Calculated properties

Calculations on RbLaIn2Cl6 in #146 (+1.6% biaxial strain in the (10-10) plane) with r²SCAN yield a volume of 36.3 Å³/atom.

Calculations on NbRh2Hg in #139 (+2% biaxial strain in the (001) plane) with HSE12 yield a density of states within about 0.2 eV of the Fermi level of 0.312 states/eV per atom, a mean Fermi velocity of 6.825 10⁵ m/s, an energy relative to the unstrained cell of 8.222 meV/atom and a mean in-plane stress, positive in tension of 3.989 GPa.

With MACE-MPA-0 (machine-learned potential), we obtain for Sn2CN4 in #41 (-1.2% uniaxial strain along [001]) a volume of 19.6 Å³/atom.

Calculations on NaRh3B in #191 with mBEEF yield an energy of formation of -0.11 eV/atom.

Calculations on Sc3In3AlN7 in R3m with PBEsol yield a calculated smallest direct gap of 1.657 eV.

With PET-OMAD-S (machine-learned potential), we obtain for Ir2Cu in #139 a lowest optical phonon at the zone centre (negative if imaginary) of 138.5 cm⁻¹.

With EAM (force field), we obtain for CuTaAl6 in #123 a lowest optical phonon at the zone centre (negative if imaginary) of 89.71 cm⁻¹.

Calculations on Hf3Ru2Ir in P4/mmm with PBEsol yield a resistivity times mean free path, ρλ (along c) of 18.83 10⁻¹⁶ Ω m².

Calculations on LiAgHgSiSe3Te in P1 with MACE-MPA-0 (machine-learned potential) yield a lowest optical phonon at the zone centre (negative if imaginary) of 24.47 cm⁻¹.

With PBEsol, we obtain for ZrInSn2 in #123 a lowest optical phonon at the zone centre (negative if imaginary) of 48.51 cm⁻¹.

Calculations on AlIn3N2PAs in #1 (-3% uniaxial strain along [001]) with HSE06 yield a lattice constant a of 5.383 Å, a lattice constant b of 5.481 Å, a lattice constant c of 6.174 Å, a density of 5.634 g/cm³, a mean distance to the nearest neighbour of 2.132 Å and a shortest distance from In to its first shell of neighbours of 2.180 Å.

Calculations on MgYIr2Ge2 in #164 with PBEsol yield an energy of formation of -0.66 eV/atom.

Calculations on VNb2CN2 in #38 (on the lattice of TaNb2CN2) with rMS-RPBEl yield a density of states within about 0.2 eV of the Fermi level of 0.569 states/eV per atom.

Calculations on Ba2ZnCdSn2 in #12 with r²SCAN (remark: doubtful: the cell and its end members may not have kept one structure) yield an energy of mixing from BaZnSn and BaCdSn in the P63/mmc structure of 4.906 meV/atom.

With r²SCAN, we obtain for Cs2Rb2Au2AsP in Pm an energy of formation of -0.59 eV/atom.

With HSE06, we obtain for RbLiO in #216 an energy of formation of -0.85 eV/atom.

Calculations on BaCaCu2Si2 in #164 with HISS yield a volume of 22.8 Å³/atom.

Calculations on Mg2LuAg in F-43m with optPBE-vdW yield a bulk modulus of 53 GPa.

With HISS, we obtain for MgGa2Se4 in #111 a mean electron mass of 0.19 m_e.

Calculations on InB3N4 in #8 with PBEsol yield an energy of formation of -0.63 eV/atom.

Experimentally, unstrained GeTe (rhombohedral, R3m) has a highest zone-centre phonon of 122 cm⁻¹ (A1 mode, Raman). With r²SCAN, we obtain for alpha-GeTe in #160 (-1% uniaxial strain along [1-100]) (remark: without LO-TO splitting) a top optical phonon of 160 cm-1.

Calculations on Hf3C2N in #164 (+5.4% shear strain between [0001] and [1-100]) with PBEsol yield a lowest optical phonon at the zone centre (negative if imaginary) of 101.1 cm⁻¹.

With mTASK, we obtain for ClF in #14 a calculated smallest direct gap of 3.619 eV.

Calculations on ZnLa3O in #221 with vdW-DF2 yield a volume of 27.3 Å³/atom.